r²SCAN gives Ce2GdAs2 [R-3m] a net spin moment of 2.29 μB/atom. r²SCAN predicts that V4WGaC4 [P-6m2] (spin polarization neglected) has a ΔHf of -0.52 eV/atom. r²SCAN+rVV10 predicts that BaHgSi [P63/mmc] has a calculated bandgap energy of 0.00 eV. HSE predicts that LiMg4GaO6 [C2/m] has a calculated bandgap energy of 6.18 eV. r²SCAN gives MgHf4S5 [P63/mmc] a ΔHf of -1.62 eV/atom. PBE0 gives Rb2KCdF5 [P4/mmm] a calculated lowest direct bandgap of 7.27 eV and a ρ of 3.78 g cm⁻³. r²SCAN gives Ba2BiInO6 [Fm-3m] a ρ of 7.61 g cm⁻³ and an energy of cohesion of 4.72 eV/atom. HSEsol predicts that LiAgTe [P4/nmm] has a net spin moment of 0.00 μB/atom.